Simulation summary

low-density non-crystalline InGaZnO4 (mass density 4.75 g/cm³), O atom (bonded to 2 In and 1 Ga at 1.81 to 2.21 Å), defect-free, melt-quenched sample 1 by LAK on r²SCAN geometries (remark: such values missed their lab check; a learned potential made the glass; the sign means little, as η is near 1) → ¹⁷O QCC (C_Q) -5.24 MHz
initially bare GaAs(110), after adsorbing 8.9 Cl per nm², removal of one surface atom as AsCl3(g), 1.35 nm² cell by HSE06//r²SCAN+rVV10 (remark: not checked against measurements; a rebuilt layer, which a real surface needn't reach; an upper bound) → ΔE_rem (minimum over sites found, any ligands supplied by the surface) 3.09 eV
the reaction NO* → N* + O* on Al/Ni-terminated NiAl(110) by optB88-vdW//rev-vdW-DF2 (remark: the same calculation in rev-vdW-DF2 missed its lab check) → activation energy from the adsorbed reactant 0.19 eV
vacancy-compensated In-doped HfO2 (monoclinic, P21/c) with 12.5% In on cation sites and 3.12% vacancies on O sites, fully relaxed, single Hf28In4O62 SQS by r²SCAN → tr(ε^S)/3 (static, relative) 17.0, smallest principal component of the clamped static dielectric tensor 14.6, intermediate principal static dielectric constant at constant strain 17.3, highest principal component of the static clamped-strain permittivity 19.1
the reaction CH3C(O)2CHC(CH3)O* → CH3C(O)2CHC(CH2)O* + H* on Ru(10-11) by harmonic transition-state theory on optB88-vdW//rev-vdW-DF2 (remark: the same calculation in rev-vdW-DF2 missed its lab check on barriers) → decadic logarithm of the forward rate coefficient in s⁻¹ at 200 °C 10.6, decadic logarithm of the forward rate coefficient in s⁻¹ at 300 °C 11.0, decadic logarithm of the forward rate coefficient in s⁻¹ at 400 °C 11.3, log10 of the site-normalized backward rate constant in s⁻¹ at unit coverages, 300 °C 6.3
Si-N bond-breaking reaction in wet etching of silicon nitride by aqueous F⁻ (cluster model SiF3-NHSiH3), extra explicit waters: 3, etchant: 1 M, mechanism: associative by DLPNO-CCSD(T)/CBS//B3LYP-D4 plus ωB97M-V/SMD solvation (remark: this method missed its lab check) → G(reactant complex) − G(separated reactants) at 25 °C 22.5 kJ/mol, G(first intermediate, adduct) − G(separated reactants) at 25 °C -28.8 kJ/mol, Gibbs free energy change ΔG on going from the separated reactants to the second TS (Si–O bond formation) at 25 °C 7.8 kJ/mol, ΔG(IM2) relative to isolated reactants (adduct, T = 25 °C) 6.5 kJ/mol, ΔG(TS3, 2 H transfers) vs. separated reactants at 25 °C 29.3 kJ/mol, free energy of adduct intermediate IM3 with respect to the isolated reactants at 25 °C -43.7 kJ/mol
pristine NiSi(010) in the Pnma setting with b as the smallest lattice parameter, surface Ni atom (bonded to 4 Si, and to Cl of the adsorbate; 0.2 Å above the adsorbate-free surface's top heavy atom) beside intact adsorbed AlCl3, at a coverage of 0.89/nm² by PBEsol ΔSCF on r²SCAN+rVV10 geometries (remark: its lab check passed, but had no case like this; the thin slab distorts; the surface is metastable, as it has a lower form; its calibration, in a metal, may not carry over) → Ni 2p3/2 core-electron binding energy (CEBE) from EF on a scale anchored to one measured line 852.85 eV
SiO2(101) (α-cristobalite, single SiOH: 4.9 nm⁻²), C atom (bonded to 3 H and N; one of 6 alike) of intact adsorbed Al(NMe2)3, at a coverage of 0.61/nm² by r²SCAN+rVV10 (remark: at best metastable, as a reacted form is lower) → length of the shortest carbon–hydrogen bond 1.09 Å, longest C-H bond distance 1.10 Å, bond distance R(C–N) 1.46 Å, vertical position with respect to the top non-H surface atom prior to adsorption 1.8 Å
wurtzite AlN in P63mc, P on N's site, charge +1, 1 unpaired electron, no free-carrier scattering, 1e20 defects/cm³, averaged over directions by PBEsol (partly with r²SCAN force constants) + T-matrix and Boltzmann transport (remark: the same calculation in r2SCAN missed its lab check on dopants that give free carriers; the defect's scattering is probably a little low; leaves out scattering by the defect's spin or reorientation; sensitive to a small gap between the defect's levels) → κL reduction at 300 K 70 %, increase in inverse thermal conductivity at 300 K 7.6 m K/kW
the gas-phase reaction CH3C(CH3)C(CH3)CH3 → CH3C(CH3)CCH3 + CH3 by rev-vdW-DF2//PBE0-D3(BJ) (remark: not checked against measurements) → enthalpy change for the reaction at 298 K 392.6 kJ/mol
isolated neutral C–Re atom pair, most stable electronic state found, E = 0 for the dissociated atoms by scalar-relativistic Hartree-Fock (remark: not checked against measurements; lacks spin-orbit coupling, which matters here) → two-body interaction energy at 0.8 Å separation 127.8 eV, two-body interaction energy at 0.9 Å separation 74.33 eV, two-body interaction energy at 1 Å separation 42.08 eV, two-body interaction energy at 1.1 Å separation 23.18 eV, two-body interaction energy at 1.2 Å separation 12.02 eV, two-body interaction energy at 1.3 Å separation 5.469 eV
pseudomorphic Pd on Mo(110) by r²SCAN+rVV10 → lower principal misfit strain (positive if stretched) (against its own fcc (111)) -6.7 %, higher principal misfit strain (positive if stretched) (against its own fcc (111)) 14.3 %, ε∥ relative to bcc (110) at the same atomic volume (+ tensile, − compressive) 1.8 %
slab model of the monoclinic Hf0.5Zr0.5O2 (111) surface (P21/c, free-standing, 5 cation layers), clean surfaces, Hf and Zr occupying alternate lattice planes by one-shot HSE06 on r²SCAN+rVV10 orbitals and geometries (remark: not checked against measurements) → specific surface energy (mean of both faces) 1.29 J m-2, E − E(bulk monoclinic P21/c) 395.6 meV per cation
free pair of neutral titanium atoms, most stable electronic state found, E = 0 for the dissociated atoms by scalar-relativistic r²SCAN (remark: not checked against measurements; r2SCAN's free Ti atom has a configuration that isn't the lowest in CCSD(T)) → two-body interaction energy at 1.4 Å separation 5.823 eV, two-body interaction energy at 1.5 Å separation 2.122 eV, two-body interaction energy at 1.6 Å separation 0.060 eV, two-body interaction energy at 1.8 Å separation -1.536 eV
elemental tin in I41/amd, #141, shear displacement by [10-1] across the (101) plane by r²SCAN → slip vector magnitude 6.693 Å
elemental silicon, W(i), charge +1, spin 1/2, about C3v symmetry, nucleus: Si with 4 Si at 2.35 to 2.36 Å, 6.09 Å from the atom with the most spin, mean of 6 alike by r²SCAN on HSE06 geometries (remark: sensitive to the k-mesh; the isotropic part lacks core polarization) → isotropic hyperfine interaction with the ²⁹Si nucleus -4.62 MHz, ²⁹Si dipolar hyperfine coupling T (A∥ = a_iso + 2T) -0.67 MHz
amorphous In-Ga-Zn oxide (In:Ga:Zn = 3:1:1), O atom (bonded to 1 In, 1 Ga and 2 Zn; 3.17 Å from the defect) at an O vacancy (charge +2; the missing O was bonded to 2 In and 2 Zn; nearest metals In at 2.0 Å, Zn at 2.3 Å, Zn at 2.3 Å, In at 3.0 Å and Zn at 3.4 Å) by HSE06 on r²SCAN geometries (remark: such values missed their lab check; a learned potential made the glass; includes a lasting rearrangement of the glass) → ¹⁷O QCC (C_Q) 1.27 MHz
AlH3(NMe3) adsorbed on Ir(111), with a quarter layer of O in fcc hollows (2×2), coverage 0.98 per nm², reacted: split into AlC3H11N (on Ir and O) and H (on Ir), 1 Al-H bond opened by r²SCAN+rVV10 (remark: not checked against measurements; other products may be lower) → ΔE_ads, reactive, from the gas phase (exothermic < 0) -5.28 eV
phosphosilicate glass with one P to eight Si (modelled as Si32P4O74), one HCl molecule by transition-state theory on rev-vdW-DF2 on r²SCAN+rVV10 geometries (remark: not checked against measurements; the glass is a bond-switching model; may hold only below about 10^5 Pa; for the intact gas, which may also react with the glass; uncertain by an order of magnitude or more; a real film may be far more permeable; in some cells a lower path may be missing) → log10 permeability in mol/(m s Pa) at 25 °C (dilute-gas limit, median of 5 cells) -36.4
one F atom replacing one O atom in amorphous In-Ga-Zn oxide (In:Ga:Zn atomic ratio 1:1:4), O site with initial bond lengths O–Zn 1.91, 1.95, 1.96 Å and O–In 2.18 Å, Fermi level at the CBM, chemical potentials from ½F2 and ½O2 by r²SCAN (remark: a learned potential made the glass; not checked against measurements; one site in one model; includes a lasting rearrangement of the glass) → E_f (q = -1) 1.28 eV
amorphous SiOC (9 at.% C, no H, modeled as Si42C10O64), one triplet O2 molecule, most favorable site in one cell, center to nearest glass atom 3.08 Å before insertion, shortest contact after insertion 3.02 Å for O–O by rev-vdW-DF2 on r²SCAN+rVV10 geometries (remark: not checked against measurements; the glass is a bond-switching model; the search can miss sites where the gas takes an electron or reacts) → incorporation energy relative to the isolated gas species (negative if bound) -0.25 eV
gas-phase reaction Mo(acac)3 → Mo(CH3C(O)CHC(CH2)O)(acac)2 + H, acac: acetylacetonate by ωB97M-V//PBE0-D3(BJ) (remark: not checked against measurements) → enthalpy change for the reaction at 298 K 361.8 kJ/mol
amorphous In-Ga-Zn oxide (In:Ga:Zn = 10:1:1), O atom (bonded to 2 In and 1 Ga; 3.79 Å from the defect) at interstitial H (charge -1; as a hydroxyl; nearest metals Zn at 2.3 Å, Ga at 2.4 Å, In at 2.6 Å, In at 2.6 Å and In at 2.9 Å) by HSE06 on r²SCAN geometries (remark: such values missed their lab check; a learned potential made the glass; it may ionize in a larger cell; metals trap two of the electrons, and in HSE06 such forms are almost never as stable as charge +1; includes a lasting rearrangement of the glass) → ¹⁷O QCC (C_Q) 6.09 MHz
monoclinic (P21/c) Hf0.5Zr0.5O2 with Al on 6.25% of the cation sites and compensating vacancies on 1.56% of the O sites, clamped to the polar phase's (111) plane at +2% biaxial strain, in its own lowest orientation, one quasi-random Hf15Zr15Al2O63 cell by r²SCAN+rVV10 → cell volume per cation 33.23 Å^3, (σxx + σyy)/2 with z along the plane normal, tensile positive -2.5 GPa
β-Si3N4(0001) with surface densities of 6.0 nm⁻² for NH2 and 6.0 nm⁻² for NH, band of the antisymmetric C-H stretch of CH3 bonded to C (2 modes per cell) at the reacting site after the step N-H* + Si(nPr)Cl3 → N-Si(nPr)Cl2* + HCl, lateral cell size 1.5 nm² by PBEsol (remark: not checked against measurements; the product may have lower forms; rough, from few k-points) → total in-plane IR intensity per cell (both components added) 60 km/mol
W_Ga with added H near the a-Al2O3/a-InGa3Zn2O8 interface, 0.6 Å into the a-InGa3Zn2O8 from interface 1 by HISS (remark: one site in one model; includes a wider rearrangement of the stack; not checked against measurements) → Eb(H) at constant q = +2 (vs. free H atom, Eb > 0 means bound) 2.61 eV, Eb(H) at constant q = +1 (vs. free H atom, Eb > 0 means bound) 2.69 eV
dissociative attachment process e + CFBr2 → Br + CFBr⁻ in the gas phase by ωB97M-V//ωB97X-D3(BJ) (remark: not checked against measurements) → thermochemical onset at 0 K 0.54 eV
4H-carborundum, F(C)–O(i), 4H polytype, charge +1, Cs symmetry, local vibrational mode: the only one, an asymmetric Si-O-Si stretch by r²SCAN → harmonic frequency 1039 cm⁻¹, harmonic wavenumber after ¹⁶O → ¹⁸O isotopic substitution of the defect's oxygen 998 cm⁻¹
the gas-phase protolysis TaF5 + CH3CH(CH3)OH → Ta(CH3CH(CH3)O)F4 + HF by ωB97X-D3(BJ) → molar activation entropy from infinitely separated reactants along the singlet reaction path at 1 bar and 298 K -174.8 J/(mol K), ΔZPE‡ (singlet, relative to separated reactants) -2.2 kJ/mol
the 180° domain wall on (10-10) in wurtzite Al0.926Mg0.037Ti0.037N, the zigzag inversion boundary IDB*, one random arrangement of 216 sites by r²SCAN+rVV10 → mean bond length dav of Al away from the domain wall 1.892 Å, mean bond length dav of Mg away from the domain wall 2.031 Å, mean bond length dav of Ti away from the domain wall 1.920 Å, mean bond length of Al at the wall 1.886 Å, mean bond length of Mg at the wall 2.036 Å, mean bond length of Ti at the wall 1.916 Å
gas-phase protolysis Ir(C2H4)2Cp + HI → Ir(C2H4)2I + CpH by PBE0-D3(BJ)//ωB97X-D3(BJ) (remark: the same calculation in ωB97M-V missed its lab check on activation energies; the saddle lies below the separated products) → enthalpy of activation at 298 K (singlet pathway, from separated reactants) 87.9 kJ/mol
amorphous Ga2O3, Ga atom (bonded to 5 O; 3.54 Å from the defect) at interstitial H (charge +1; as a hydroxyl; nearest metals Ga at 2.2 Å, Ga at 2.3 Å, Ga at 2.6 Å, Ga at 2.9 Å and Ga at 2.9 Å) by HSE06 on r²SCAN geometries (remark: such values missed their lab check; a learned potential made the glass; includes a lasting rearrangement of the glass) → ⁷¹Ga quadrupolar coupling constant C_Q 10.8 MHz